cobalt substituted for silicon at the Σ11 (113)[1$\bar{1}$0] symmetrical tilt grain boundary in fluorite-structured CoSi$_{2}$ (one antisite per 0.94 nm² of boundary area) was studied in GGA-PBEsol (remark: not checked against measurements), where its segregation energy from a substitutional site in bulk CoSi2 (negative if bound) (most stable site) equals -1.23 eV.